DFT results

Crystal  System  Functional  Remark  Result
the reaction O2* → 2 O* on Rh(211)  -  optB88-vdW//rev-vdW-DF2  the same calculation in rev-vdW-DF2 missed its lab check; it probably has a faster way to split  barrier height from the adsorbed reactant to the transition state 0.20 eV; saddle-point energy with respect to the gaseous reactant -2.04 eV
SiH$_{4}$(a) → SiH$_{3}$(a) + H(a) on the Mo(110) surface with a preadsorbed oxygen density of 10.7 atoms/nm²  1.12 nm² cell  RPBE//rev-vdW-DF2  an adsorbed state may be short-lived; it may split as it lands; the layer has a lower arrangement that the search missed  barrier height from the adsorbed reactant to the transition state 0.70 eV
elementary step cyclo[CH$_{2}$CH$_{2}$CH$_{2}$CHCH]* → cyclo[CH$_{2}$CH$_{2}$CHCHCH]* + H* on the Ni/Si-terminated NiSi(111) surface  -  rev-vdW-DF2  this method missed its lab check  barrier height from the adsorbed reactant to the transition state 1.17 eV; saddle-point energy with respect to the gaseous reactant -0.57 eV
MoO$_{2}$(NH)Cl_ads → MoO$_{2}$Cl_ads + NH_ads on Mo$_{2}$N(001) (β phase, Mo/N surface termination)  -  optB88-vdW//rev-vdW-DF2  the same calculation in rev-vdW-DF2 missed its lab check; the program warned about an electronic state  barrier height from the adsorbed reactant to the transition state 1.06 eV
CH$_{3}$OH* → CH$_{3}$O* + H* on the Si-terminated tetragonal MoSi$_{2}$(112) surface  -  rev-vdW-DF2  this method missed its lab check  barrier height from the adsorbed reactant to the transition state 0.43 eV; saddle-point energy with respect to the gaseous reactant -0.27 eV
reaction Al(N(CH3)2)3I* → Al(N(CH3)2)2I* + N(CH3)2* on Al-terminated γ-TiAl(110)  -  r2SCAN+rVV10//rev-vdW-DF2  the same calculation in rev-vdW-DF2 missed its lab check; the slab's lower magnetic state isn't used  barrier height from the adsorbed reactant to the transition state 0.61 eV
CH$_{2}$CH* → C$_{2}$H$_{2}$* + H* on the Si-terminated tetragonal WSi$_{2}$(112) surface  -  rev-vdW-DF2  this method missed its lab check  barrier height from the adsorbed reactant to the transition state 1.37 eV
the reaction CCN* → CN* + C* on Al-terminated Al3Ti(110)  -  r2SCAN+rVV10//rev-vdW-DF2  the same calculation in rev-vdW-DF2 missed its lab check; a much lower path may exist  barrier height from the adsorbed reactant to the transition state 2.17 eV
CHCHCHCCHCH* → CHCHCHC* + C$_{2}$H$_{2}$* on Ru(10$\bar{1}$1)  -  rev-vdW-DF2  this method missed its lab check  barrier height from the adsorbed reactant to the transition state 0.77 eV
reaction Ir(MeCp)(chd)* → Ir(cyclo[CH2CHCHCHCHCH])(MeCp)* + H* on Ir(111) precovered with 5.0 O per nm²  1.61 nm² cell, chd: 1,3-cyclohexadiene  r2SCAN+rVV10//rev-vdW-DF2  the same calculation in rev-vdW-DF2 missed its lab check on clean surfaces' barriers  barrier height from the adsorbed reactant to the transition state 0.47 eV; transition-state energy relative to that on the clean surface, both referenced to the gas phase -0.32 eV
elementary step Co(CH$_{2}$CHCH$_{2}$)* → Co* + CH$_{2}$CHCH$_{2}$* on the Si-terminated CoSi$_{2}$(111) slab  -  rev-vdW-DF2  this method missed its lab check  barrier height from the adsorbed reactant to the transition state 0.94 eV
CH$_{3}$CHCH(ads) → CH$_{3}$CHC(ads) + H(ads) on the Co(0001) surface  -  rev-vdW-DF2  this method missed its lab check  barrier height from the adsorbed reactant to the transition state 0.25 eV